orthorhombic calcium zirconate; r²SCAN+rVV10; ρ 4.65 g/cm3; energy relative to competing phases -20 meV per atom; crystal binding energy relative to isolated atoms 7.00 eV per atom [expt.: density 4.621 g/cm³ (perovskite type, X-ray cell volume)]
larnite (dicalcium silicate); DFT-r2SCAN; ρ 3.33 g/cm3; energy relative to competing phases 14 meV per atom; crystal binding energy relative to isolated atoms 6.20 eV per atom [expt.: density 3.28 g/cm³ (monoclinic (belite))]
PPd8 (P4/nmm); DFT-r2SCAN; ρ 10.89 g/cm3; energy relative to competing phases 14 meV per atom; crystal binding energy relative to isolated atoms 4.26 eV per atom; electronic density of states at the Fermi level N(EF) 0.85 per eV per atom
LuCu2Si2 (I4/mmm); DFT-r2SCAN; ρ 7.92 g/cm3; energy relative to competing phases -77 meV per atom; crystal binding energy relative to isolated atoms 4.86 eV per atom; electronic density of states at the Fermi level N(EF) 0.19 per eV per atom
Br4Ca11Te9 (C2/m); r²SCAN+rVV10; ρ 3.96 g/cm3; energy relative to competing phases 28 meV per atom; crystal binding energy relative to isolated atoms 4.18 eV per atom
NdSeTe2 (Cmcm); rev-vdW-DF2; ρ 6.85 g/cm3; energy relative to competing phases -24 meV per atom; electronic density of states at the Fermi level N(EF) 0.18 per eV per atom
CdF4Pb (P4/mmm); DFT-r2SCAN; ρ 7.30 g/cm3; energy relative to competing phases 21 meV per atom; crystal binding energy relative to isolated atoms 3.74 eV per atom
B3Ba4KN6 (Im-3m); DFT-r2SCAN; ρ 4.49 g/cm3; energy relative to competing phases -20 meV per atom; crystal binding energy relative to isolated atoms 5.17 eV per atom
AuInLu (P-62m); r²SCAN+rVV10; ρ 12.56 g/cm3; energy relative to competing phases -63 meV per atom; crystal binding energy relative to isolated atoms 4.49 eV per atom; electronic density of states at the Fermi level N(EF) 0.29 per eV per atom
PaSiTe (Pmma); DFT-r2SCAN; ρ 8.56 g/cm3; energy relative to competing phases 68 meV per atom; crystal binding energy relative to isolated atoms 5.16 eV per atom; electronic density of states at the Fermi level N(EF) 0.50 per eV per atom
PrCo2Ga6 (P4/mmm); DFT-r2SCAN; ρ 7.76 g/cm3; electronic density of states at the Fermi level N(EF) 0.249 per eV per atom
Os2PtW2 (Cmcm); DFT-PBEsol; ρ 21.25 g/cm3; electronic density of states at the Fermi level N(EF) 0.52 per eV per atom
HfZr2 (C2/m); DFT-r2SCAN; ρ 8.63 g/cm3; energy relative to competing phases 40 meV per atom; crystal binding energy relative to isolated atoms 5.90 eV per atom; electronic density of states at the Fermi level N(EF) 0.73 per eV per atom
fluorite-type purple plague; DFT-PBE; ρ 7.49 g/cm3; energy relative to competing phases -147 meV per atom; crystal binding energy relative to isolated atoms 3.74 eV per atom; electronic density of states at the Fermi level N(EF) 0.31 per eV per atom [expt.: density 7.71 g/cm³ (fcc, X-ray density from lattice constant)]
Ni2Th (P4/nmm); DFT-PBE; ρ 10.72 g/cm3; energy relative to competing phases 43 meV per atom; crystal binding energy relative to isolated atoms 5.68 eV per atom; electronic density of states at the Fermi level N(EF) 0.51 per eV per atom
MoPa2 (I4/mcm); r²SCAN+rVV10; ρ 14.25 g/cm3; energy relative to competing phases 149 meV per atom; crystal binding energy relative to isolated atoms 6.43 eV per atom; electronic density of states at the Fermi level N(EF) 1.60 per eV per atom